First-principles data

tetragonal LuZr2C2N in I4/mmm; DFT (r2SCAN); density: 8.34 g/cm^3; formation energy with respect to competing phases: 38 meV/atom; atomization energy per atom: 7.27 eV per atom; density of states at the Fermi energy: 0.09 per eV per atom
natisite-type Li2TiSiO5; DFT (r2SCAN); density: 3.11 g/cm^3; formation energy with respect to competing phases: -16 meV/atom; atomization energy per atom: 5.92 eV per atom
trigonal Li5BaF7 in P31c; DFT (r2SCAN); density: 3.55 g/cm^3; formation energy with respect to competing phases: 65 meV/atom; atomization energy per atom: 4.58 eV per atom
GeTe in Pnma; r2SCAN+D4; density: 5.79 g/cm^3; formation energy with respect to competing phases: 47 meV/atom [experiment: GeTe (R3m): density 6.17 g/cm³ (single crystal, 298 K)]
hexagonal CaAlB4 in P6/mmm; DFT (r2SCAN); density: 3.05 g/cm^3; formation energy with respect to competing phases: 231 meV/atom; atomization energy per atom: 5.27 eV per atom; density of states at the Fermi energy: 0.14 per eV per atom
Pt2CuGa in P4/mmm; DFT (r2SCAN); density: 15.54 g/cm^3; atomization energy per atom: 4.98 eV per atom; density of states at the Fermi energy: 0.221 per eV per atom
rhombohedral Lu(H2PO2)3 in R-3; DFT (PBEsol); density: 3.15 g/cm^3
Sb(NH2)S in Immm; optB86b-vdW; density: 3.73 g/cm^3; formation energy with respect to competing phases: 111 meV/atom
cubic BaPdPb in P213; r2SCAN+rVV10; density: 7.93 g/cm^3; formation energy with respect to competing phases: 55 meV/atom; atomization energy per atom: 3.91 eV per atom; density of states at the Fermi energy: 0.23 per eV per atom
orthorhombic RbN3 in Cmcm; r2SCAN+rVV10; density: 2.99 g/cm^3; formation energy with respect to competing phases: 17 meV/atom; atomization energy per atom: 4.03 eV per atom [experiment: RbN3 (tetragonal, I4/mcm): density 2.79 g/cm³ (298 K)]
cubic LiCaSb in F-43m; r2SCAN+rVV10; density: 3.16 g/cm^3; formation energy with respect to competing phases: 132 meV/atom; atomization energy per atom: 3.19 eV per atom
tetragonal LaZnSb2 in P4/nmm; DFT (r2SCAN); density: 6.98 g/cm^3; formation energy with respect to competing phases: 65 meV/atom; density of states at the Fermi energy: 0.35 per eV per atom
triclinic KNaSn2O3 in P1; DFT (PBEsol); density: 4.22 g/cm^3
monoclinic Zn(OH)Br in P21; r2SCAN+rVV10; density: 3.96 g/cm^3; atomization energy per atom: 3.26 eV per atom
hexagonal GeSe; rev-vdW-DF2; density: 5.21 g/cm^3; formation energy with respect to competing phases: 5 meV/atom [experiment: GeSe (Pnma): density 5.6 g/cm³]
Tl3HgBr5 in P4/mmm; r2SCAN+rVV10; density: 7.30 g/cm^3; formation energy with respect to competing phases: 28 meV/atom; atomization energy per atom: 2.50 eV per atom
ScZn12 in I4/mmm; r2SCAN+rVV10; density: 7.32 g/cm^3; formation energy with respect to competing phases: -9 meV/atom; atomization energy per atom: 2.04 eV per atom; density of states at the Fermi energy: 0.18 per eV per atom
CaY3Au4 in Im-3m; DFT (PBE); density: 9.67 g/cm^3; formation energy with respect to competing phases: 25 meV/atom; atomization energy per atom: 4.19 eV per atom; density of states at the Fermi energy: 0.65 per eV per atom
CaMgGeO4 olivine; DFT (r2SCAN); density: 3.73 g/cm^3; formation energy with respect to competing phases: 0 meV/atom; atomization energy per atom: 5.40 eV per atom
stannite Cu2ZnSnS4; DFT (r2SCAN); density: 4.60 g/cm^3; formation energy with respect to competing phases: 5 meV/atom; atomization energy per atom: 3.61 eV per atom [experiment: density 4.54 g/cm³ (kesterite, powder, measured density, not X-ray, direct density measurement)]
SnS in P213; DFT (r2SCAN); density: 4.52 g/cm^3; formation energy with respect to competing phases: 38 meV/atom; atomization energy per atom: 3.53 eV per atom [experiment: SnS (Pnma): cohesive energy 682 kJ/mol (heats of formation); SnS (orthorhombic, Pnma): density 5.08 g/cm³]
orthorhombic BaPbSn2O6 in Imm2; DFT (r2SCAN); density: 8.07 g/cm^3; atomization energy per atom: 4.86 eV per atom
ikunolite (Bi4S3) in R-3m; r2SCAN+rVV10; density: 7.76 g/cm^3; formation energy with respect to competing phases: 42 meV/atom; atomization energy per atom: 3.06 eV per atom; density of states at the Fermi energy: 0.12 per eV per atom [experiment: density 7.97 g/cm³ (ikunolite)]
monoclinic K2Ca(SO4)2·H2O in P21/m; DFT (r2SCAN); density: 2.60 g/cm^3; formation energy with respect to competing phases: -5 meV/atom; atomization energy per atom: 4.49 eV per atom [experiment: density 2.6 g/cm³ (syngenite)]